First-principles data

According to HSE06, Zr2PtNiGe2 (space group R3m) (remark: doubtful: it includes the strain energy of another functional's geometry) has a formation energy of -1.0 eV atom⁻¹. According to SevenNet-l3i5 (machine-learned potential), Ir5Pd (space group Cmmm) has a formation energy of 0.1 eV atom⁻¹. According to r²SCAN, ZrV2Ti3Ge2Si (space group Amm2) has a formation energy of -0.6 eV atom⁻¹. According to MACE-MPA-0 (machine-learned potential), intermetallic Y2CoGa8 (space group P4/mmm, no. 123) has a formation energy of -0.5 eV atom⁻¹. According to HSE06, V4Co5Sb5 (space group I-4) (remark: doubtful: it includes the strain energy of another functional's geometry) has a formation energy of -0.2 eV atom⁻¹. According to r2SCAN-L, 2H-tantalum ditelluride (space group P6_3/mmc, no. 194) (remark: doubtful: it includes the strain energy of another functional's geometry) has a formation energy of -0.4 eV atom⁻¹. According to PET-OMat-S (machine-learned potential), chromium tritelluride (CrTe3) (space group P2_1/m, no. 11) (remark: doubtful: it includes the strain energy of another functional's geometry) has a formation energy of -0.1 eV atom⁻¹. At the r²SCAN level, intermetallic Mo3Rh2Ni (space group P-6m2, no. 187) shows a formation energy of 0.0 eV atom⁻¹. At the PBEsol level, ZnCa2NSb (space group P2_1/m, no. 11) shows a formation energy of -0.8 eV atom⁻¹. At the r2SCAN+D4 level, AlLuB2O6 (space group R-3, no. 148) (remark: doubtful: it includes the strain energy of another functional's geometry) shows a formation energy of -3.2 eV atom⁻¹. According to PBEsol, zirconium tantalum chromium carbide (ZrTa2CrC4) (space group R3m, no. 160) has a formation energy of -0.5 eV atom⁻¹. According to GAM, VSn2S4Se2 (space group Cm) (spins ferromagnetic) (remark: doubtful: it includes the strain energy of another functional's geometry) has a formation energy of -0.2 eV atom⁻¹. According to PET-OMat-S (machine-learned potential), intermetallic TaRhPdZn (space group I-4m2, no. 119) has a formation energy of -0.5 eV atom⁻¹. At the HSE06 level, intermetallic CoRu3Ni3 (space group Imm2, no. 44) (remark: doubtful: it includes the strain energy of another functional's geometry) shows a formation energy of 0.1 eV atom⁻¹. At the r²SCAN level, BaVAsO6 (space group P312) shows a formation energy of -2.4 eV atom⁻¹. At the PET-OMat-S (machine-learned potential) level, intermetallic Mo2Co3Al (space group P6_3/mmc, no. 194) shows a formation energy of -0.2 eV atom⁻¹. According to r²SCAN, Ga2MgS2Se2 (space group P1, no. 1) has a formation energy of -1.0 eV atom⁻¹. At the WC level, MnFe5Co2 (space group I4/mmm) (remark: doubtful: it includes the strain energy of another functional's geometry) shows a formation energy of 0.0 eV atom⁻¹. At the PET-OMAD-S (machine-learned potential) level, silver aluminum titanium sulfide (AgAlTiS4) (space group C2, no. 5) shows a formation energy of -0.9 eV atom⁻¹. According to vdW-DF2, intermetallic TiTcPdAl (space group F-43m, no. 216) has a formation energy of -0.6 eV atom⁻¹. At the PET-OMat-S (machine-learned potential) level, Ta2Co2Ag (space group P4/mbm) shows a formation energy of -0.1 eV atom⁻¹. According to PBEsol, Al2PAs (space group P-3m1) has a formation energy of -0.3 eV atom⁻¹. At the PET-MAD-S 1.6 (machine-learned potential) level, intermetallic NbMoAuAl5 (space group Pmm2, no. 25) shows a formation energy of -0.4 eV atom⁻¹. At the optB88-vdW level, Ba3SrAu2O (space group P1) (remark: doubtful: it includes the strain energy of another functional's geometry) shows a formation energy of -1.3 eV atom⁻¹. At the PBEsol level, Nb2TaTi3GeSi2 (space group Amm2, no. 38) shows a formation energy of -0.7 eV atom⁻¹. According to OFR2, TiIrRhIn (space group I-4m2) (remark: doubtful: it includes the strain energy of another functional's geometry) has a formation energy of -0.7 eV atom⁻¹. According to r²SCAN, Sr2IrPt3Al4 (space group P-4m2) has a formation energy of -1.0 eV atom⁻¹. At the MACE-MPA-0 (machine-learned potential) level, Sr2TeSe2 (space group I4/mmm, no. 139) shows a formation energy of -1.6 eV atom⁻¹. According to SCAN, NbCo2Ge (space group Fm-3m) has a formation energy of -0.3 eV atom⁻¹. At the r²SCAN level, barium nickel sulfide (Ba6Ni5S15) (space group R32, no. 155) shows a formation energy of -1.2 eV atom⁻¹. At the r²SCAN level, Be2Cd3Se4Te (space group Imm2, no. 44) shows a formation energy of -0.7 eV atom⁻¹. According to SCAN, intermetallic TaNb2Ru8Co (space group Cm, no. 8) (remark: doubtful: it includes the strain energy of another functional's geometry) has a formation energy of -0.1 eV atom⁻¹.